amorphous InGaZnO4 of low density (5.53 g/cm³), In atom (bonded to 6 O at 2.05 to 2.35 Å), defect-free, quenched sample 5 | r2SCAN with semicore states (remark: such values missed their lab check, which had only other elements; a learned potential made the glass) | ¹¹⁵In NQCC (C_Q): -152 MHz
amorphous ternary oxide containing indium and gallium in a mole ratio of 3 to 1, O atom (bonded to 4 In at 2.14 to 2.35 Å), quenched, defect-free, sample ID 1 | LAK on r2SCAN geometries (remark: such values missed their lab check; a learned potential made the glass) | ¹⁷O QCC (C_Q): -1.94 MHz
CH3OH* → CH2OH* + H* on ethylbenzene-precovered Mo(110) (1.7 molecules/nm²), 1.75 nm² cell, PhEt: ethylbenzene | r2SCAN+rVV10//rev-vdW-DF2 (remark: the same calculation in rev-vdW-DF2 missed its lab check on clean surfaces' barriers; the search may have missed a lower arrangement of the layer) | energy barrier for the surface reaction from the adsorbed initial state: 0.63 eV | activation energy of the reverse reaction from the separately adsorbed products: 1.39 eV
Si, bismuth–hydrogen complex (Bi_{Si}–H_{i}), most stable geometry for each charge state | DFT-HSE06 | relaxation volume in charge state 0: 16.5 Å^3 | biaxial strain coefficient of the formation energy, (001) plane, tensile strain positive, charge state q = 0: -127 meV/% | strain derivative of the defect formation energy for uniaxial stress along [110] (tensile strain positive), charge state 0, minimum over defect orientations: -67 meV/% | strain derivative of the defect formation energy for uniaxial stress along [110] (tensile strain positive), charge state 0, maximum over defect orientations: -52 meV/%
monoclinic HfO2 [P21/c], Os on Hf's site, net spin 2 μB at charge 0 and 1 μB at charge -1 | DD-r2SCAN + one-dimensional multiphonon theory with HSE06 coupling (remark: the carrier changes its orbital on the way; such values missed their lab check badly, and real capture can be far faster) | electron capture cross section by direct multiphonon emission at 300 K for the defect in charge state 0: 3e-22 cm²
methylated a-SiO2 (SiOCH model) with 2.8 Si-CH3 and 1.4 OH per nm², reaction [CHO2]* + Ru(EtCp)2 → EtCp* + [CHO2]Ru(EtCp) (Ru(EtCp)2 = bis(ethylcyclopentadienyl)ruthenium) at a full inhibitor layer of HCOOH (bound by HCOOH + OH* → CHO2* + H2O; 1.4 per nm²), cell footprint 1.45 nm², gas pressure set to 10 Pa | transition-state theory on rev-vdW-DF2//r2SCAN+rVV10 (remark: not checked against measurements; from a constrained structure, not a true saddle; one patch of a glass that a learned potential made; the slab may have a lower form; with estimated vibrations) | Arrhenius activation energy of the surface reaction starting from the adsorbed state at 250 °C: 3.23 eV | log10 of the surface reaction rate constant relative to the adsorbed state, k in s⁻¹, T = 250 °C: -17.9 | log10 kr (reverse reaction, kr in s⁻¹) at 250 °C: 2.6 | base-10 logarithm of the reactive sticking coefficient, 250 °C: -31.3
β-Si3N4, tantalum at the silicon position (Ta_{Si}), q = +1, w/o free-carrier scattering, directional avg. | r2SCAN + T-matrix and Boltzmann transport (remark: this method missed its lab check on dopants that give free carriers; the defect's scattering is probably a little low; rough, as it's largely extrapolated to long waves; this method makes the pure crystal's conductivity far too high) | kL (300 K, defect conc. 1e21 cm⁻³): 17.8 W/m-K
*CH3 → *CH2 + *H on Mo3Si(110) (Si-terminated) | r2SCAN+rVV10//rev-vdW-DF2 (remark: the same calculation in rev-vdW-DF2 missed its lab check) | energy barrier for the surface reaction from the adsorbed initial state: 0.94 eV